First-principles data

- CaMg30VO32 (space group P4/mmm), temperature: 300, mass of: Ca, mass: 92.9: Boltzmann equation in r2SCAN+U, with Ca's mass set to 92.9 mean width of the phonons, as a share of their frequency, at 300 K by the Boltzmann equation in r2SCAN+U, with one element's mass changed 0.82 %, share of the heat-carrying phonons' scattering that is by four-phonon collisions at 300 K by the Boltzmann equation in r2SCAN+U, with one element's mass changed 3.3 %, free path beyond which half of the heat is carried at 300 K by the Boltzmann equation in r2SCAN+U, with one element's mass changed 205.6 nm